Simulation summary

zirconium titanium germanide (ZrTiGe) (space group I4/mmm, #139), substitutional hafnium impurity at the titanium site, 1 in every 10 substituted by r²SCAN-L (remark: doubtful: it includes the strain energy of another functional's geometry) -> substitution energy 0.3 eV
zirconium gold germanide (Zr$_2$AuGe$_2$) (space group P4/mbm, #127), substitutional titanium impurity at the zirconium site, 1 in every 12 substituted by HSE06 hybrid DFT -> substitution energy 0.8 eV
In4BiTe3 (space group I4/mmm), I substituting for Te (site 1 of 2), 1 in 12 by DFT (PBEsol) -> substitution energy -0.1 eV
RuPt$_2$NiAl$_4$ intermetallic (space group I4/mmm, #139), substitutional cobalt impurity at the nickel site, 1 in every 4 substituted by DFT (PBEsol) -> substitution energy 0.1 eV
rhombohedral molybdenum disulphide, substitutional arsenic impurity at the molybdenum site, 1 in every 16 substituted by DFT-LDA (remark: doubtful: it includes the strain energy of another functional's geometry) -> substitution energy 5.4 eV
Nb$_4$W$_2$Mo$_3$ intermetallic (space group P$\bar{3}$m1, #164), substitutional hafnium impurity at the niobium site (14-fold site), 1 in every 16 substituted by r²SCAN+D3(BJ)-ATM -> substitution energy 0.3 eV
Ni$_2$SrSi$_2$N (space group I4/mmm, #139), substitutional lanthanum impurity at the strontium site, 1 in every 5 substituted by DFT (PBEsol) -> substitution energy -0.8 eV
zirconium silver selenide (Zr$_2$AgSe$_4$) (space group I4$_1$/amd, #141), substitutional antimony impurity at the silver site, 1 in every 4 substituted by r2SCAN meta-GGA -> substitution energy 2.5 eV
ScCu$_9$Ga$_2$ intermetallic (space group R$\bar{3}$m, #166), substitutional aluminum impurity at the gallium site, 1 in every 8 substituted by HSE06 hybrid DFT -> substitution energy -0.2 eV
Be$_2$KBO$_3$F$_2$ (space group R32, #155), substitutional rubidium impurity at the potassium site, 1 in every 4 substituted by PET-MAD-S 1.6 (machine-learned potential) -> substitution energy 0.0 eV
orthorhombic perovskite zinc metagermanate, substitutional silver impurity at the zinc site, 1 in every 8 substituted by DFT (PBEsol) -> substitution energy 3.9 eV
NbVSb4 (space group Cm), Hf substituting for Nb, 1 in 6 by GAM (remark: doubtful: it includes the strain energy of another functional's geometry) -> substitution energy -0.1 eV
hafnium niobium titanium carbide (Hf$_2$Nb$_2$TiC$_5$) (space group R3m, #160), substitutional tungsten impurity at the titanium site, 1 in every 4 substituted by r²SCAN+SOC (remark: doubtful: it includes the strain energy of another functional's geometry) -> substitution energy 1.9 eV
spinel magnesium orthosilicate, substitutional manganese impurity at the magnesium site, 1 in every 16 substituted by HSE06 hybrid DFT -> substitution energy 2.1 eV
MgYAu$_2$ intermetallic (space group P6$_3$/mmc, #194), substitutional silver impurity at the magnesium site, 1 in every 8 substituted by DFT-LDA (remark: doubtful: it includes the strain energy of another functional's geometry) -> substitution energy 0.9 eV
ordered Hf$_{0.5}$Ti$_{0.5}$In$_{0.5}$Al$_{0.5}$ (space group P4mm, #99), substitutional niobium impurity at the hafnium site, 1 in every 8 substituted by SG4 -> substitution energy 0.2 eV